DFT results

compound; symmetry; theory; result
Zr2TiRh3; Immm, orthorhombic; phonons alone in r²SCAN, at 300 K; "conduction-electron mean free path at 300 K calculated with r2SCAN plus any correction for spin-orbit interaction 12.4 nm; phonon contribution to the electrical resistivity at 300 K 15.61 micro-ohm cm"
Zr4CN3; R-3m, rhombohedral; phonons alone in r²SCAN, at 300 K; "conduction-electron mean free path at 300 K calculated with r2SCAN plus any correction for spin-orbit interaction 5.9 nm; phonon contribution to the electrical resistivity at 300 K 16.95 micro-ohm cm"
Sc2MgO; R-3m, rhombohedral; phonons alone in r²SCAN, at 300 K; "conduction-electron mean free path at 300 K calculated with r2SCAN plus any correction for spin-orbit interaction 4.6 nm; phonon contribution to the electrical resistivity at 300 K at the r2SCAN level, with any spin-orbit coupling (SOC) correction included 49.83 micro-ohm cm"
L12 ScGa3; Pm-3m, cubic; phonons alone in r²SCAN, at 300 K; "conduction-electron mean free path at 300 K calculated with r2SCAN plus any correction for spin-orbit interaction 8.2 nm; phonon contribution to the electrical resistivity at 300 K at the r2SCAN level, with any spin-orbit coupling (SOC) correction included 12.63 micro-ohm cm"
TiNbTc2; Fm-3m; phonons alone in r²SCAN, at 300 K; "conduction-electron mean free path at 300 K calculated with r2SCAN plus any correction for spin-orbit interaction 8.9 nm; phonon contribution to the electrical resistivity at 300 K at the r2SCAN level, with any spin-orbit coupling (SOC) correction included 10.10 micro-ohm cm"
Th3C2Br; P63/mmc, hexagonal; the Boltzmann equation for a metal (on r²SCAN's electron-phonon coupling, with PBEsol's spin-orbit correction); "conduction-electron mean free path at 300 K calculated with r2SCAN plus any correction for spin-orbit interaction 2.2 nm; phonon contribution to the electrical resistivity at 300 K at the r2SCAN level, with any spin-orbit coupling (SOC) correction included 136.85 micro-ohm cm; r2SCAN resistivity of a square wire of width 8 nm at 300 K, including any spin-orbit correction 110.6 micro-ohm cm; Drude relaxation time at 300 K 5.87 fs; resistivity anisotropy ρ_max/ρ_min (r2SCAN, with any spin-orbit correction) 10.77; r2SCAN electron-phonon resistivity at 300 K in the lowest-resistivity direction, including any SOC correction 95.47 micro-ohm cm"
Hf2CAs; P63/mmc; the Boltzmann equation for a metal (on r²SCAN's electron-phonon coupling, with PBEsol's spin-orbit correction); "conduction-electron mean free path at 300 K calculated with r2SCAN plus any correction for spin-orbit interaction 4.2 nm; phonon contribution to the electrical resistivity at 300 K 34.43 micro-ohm cm; r2SCAN resistivity of a square wire of width 8 nm at 300 K, including any spin-orbit correction 35.3 micro-ohm cm; Drude relaxation time at 300 K (r2SCAN, with any spin-orbit correction) 7.4 fs; resistivity anisotropy ρ_max/ρ_min (r2SCAN, with any spin-orbit correction) 3.96; r2SCAN electron-phonon resistivity at 300 K in the lowest-resistivity direction, including any SOC correction 25.85 micro-ohm cm"
Ta3Ga2; P4/mbm; the Boltzmann equation for a metal (on r²SCAN's electron-phonon coupling, with PBEsol's spin-orbit correction); "conduction-electron mean free path at 300 K calculated with r2SCAN plus any correction for spin-orbit interaction 11.1 nm; phonon contribution to the electrical resistivity at 300 K 18.90 micro-ohm cm; r2SCAN resistivity of a square wire of width 8 nm at 300 K, including any spin-orbit correction 22.4 micro-ohm cm; Drude relaxation time at 300 K (r2SCAN, with any spin-orbit correction) 19.4 fs; resistivity anisotropy ρ_max/ρ_min (r2SCAN, with any spin-orbit correction) 2.56; r2SCAN electron-phonon resistivity at 300 K in the lowest-resistivity direction, including any SOC correction 11.23 micro-ohm cm"
LaMgCu2; P63/mmc, hexagonal; phonons alone in r²SCAN, at 300 K; "conduction-electron mean free path at 300 K calculated with r2SCAN plus any correction for spin-orbit interaction 4.0 nm; phonon contribution to the electrical resistivity at 300 K 35.61 micro-ohm cm"
Sn4SbTe7; P-3m1, trigonal; the Boltzmann equation for a metal (on r²SCAN's electron-phonon coupling, with PBEsol's spin-orbit correction); "conduction-electron mean free path at 300 K calculated with r2SCAN plus any correction for spin-orbit interaction 2.4 nm; phonon contribution to the electrical resistivity at 300 K at the r2SCAN level, with any spin-orbit coupling (SOC) correction included 166.37 micro-ohm cm; r2SCAN resistivity of a square wire of width 8 nm at 300 K, including any spin-orbit correction 142.0 micro-ohm cm; Drude relaxation time at 300 K 5.87 fs; resistivity anisotropy ρ_max/ρ_min (r2SCAN, with any spin-orbit correction) 2.83; r2SCAN electron-phonon resistivity at 300 K in the lowest-resistivity direction, including any SOC correction 130.53 micro-ohm cm"
Pd7B3; P63mc, hexagonal; phonons alone in r²SCAN, at 300 K; "conduction-electron mean free path at 300 K calculated with r2SCAN plus any correction for spin-orbit interaction 5.7 nm; phonon contribution to the electrical resistivity at 300 K 37.51 micro-ohm cm"
VIr5; Cmmm, orthorhombic; the Boltzmann equation for a metal (on r²SCAN's electron-phonon coupling, with PBEsol's spin-orbit correction); "conduction-electron mean free path at 300 K calculated with r2SCAN plus any correction for spin-orbit interaction 7.0 nm; phonon contribution to the electrical resistivity at 300 K at the r2SCAN level, with any spin-orbit coupling (SOC) correction included 16.41 micro-ohm cm; r2SCAN resistivity of a square wire of width 8 nm at 300 K, including any spin-orbit correction 22.3 micro-ohm cm; Drude relaxation time at 300 K (r2SCAN, with any spin-orbit correction) 11.4 fs; electrical resistivity anisotropy ratio (max/min) 2.62; smallest principal value of the phonon-limited resistivity tensor at 300 K 12.07 micro-ohm cm"